compound	symmetry	functional	spectral extent of optical hyperbolicity [eV]	avg. Im ε_inter for λ from 800 to 2500 nm
Mg2PdZn2	#15	DFT-r2SCAN	0.00	42
Nb12WAl3	#47	DFT-r2SCAN	0.00	66